{"formula": "TiSnF₈", "sg": "Cmmm", "xc": "r2SCAN+rVV10", "net magnetization [μ_B/atom]": 0.00}
{"formula": "Co₉P", "sg": "Cmcm", "xc": "DFT-r2SCAN", "net magnetization [μ_B/atom]": 1.49}
{"formula": "Ba₂BeP₂", "sg": "Ibam", "xc": "DFT-r2SCAN", "net magnetization [μ_B/atom]": 0.00}
{"formula": "TlInS₂", "sg": "I4/mcm", "xc": "DFT-PBEsol", "net magnetization [μ_B/atom]": 0.00}
{"formula": "Sr₂GeS₄", "sg": "P2₁", "xc": "r2SCAN+rVV10", "net magnetization [μ_B/atom]": 0.00}
{"formula": "Mg₈Ti₃SiO₁₆", "sg": "P4̄m2", "xc": "DFT-r2SCAN", "net magnetization [μ_B/atom]": 0.00}
{"formula": "MnCuP", "sg": "Pnma", "xc": "DFT-HSE06", "net magnetization [μ_B/atom]": 0.00}
{"formula": "PbSc₂O₄", "sg": "Pmmn", "xc": "r2SCAN+rVV10", "net magnetization [μ_B/atom]": 0.00}
{"formula": "Tl₂CdI₂Cl₂", "sg": "I4/mmm", "xc": "DFT-r2SCAN", "net magnetization [μ_B/atom]": 0.00}
{"formula": "Na₁₁HgMo₄F₂₂", "sg": "P1̄", "xc": "r2SCAN+U", "net magnetization [μ_B/atom]": 0.00}
{"formula": "CaSn₂F₆", "sg": "P1̄", "xc": "r2SCAN+rVV10", "net magnetization [μ_B/atom]": 0.00}
{"formula": "Mg₂GaO₂(BO₃)", "sg": "P2/m", "xc": "DFT-r2SCAN", "net magnetization [μ_B/atom]": 0.00}
{"formula": "Ba₂NiFeO₆", "sg": "R3̄m", "xc": "DFT-r2SCAN", "remark": "the magnetic order is undecided", "net magnetization [μ_B/atom]": 0.40}
{"formula": "CaPt₂Al", "sg": "R3̄m", "xc": "DFT-PBE", "net magnetization [μ_B/atom]": 0.00}
{"formula": "Sr₂SnSiO₆", "sg": "Fm3̄m", "xc": "r2SCANh", "net magnetization [μ_B/atom]": 0.00}
{"formula": "Cr₂VS₄", "sg": "C2/m", "xc": "r2SCAN+rVV10", "net magnetization [μ_B/atom]": 0.00}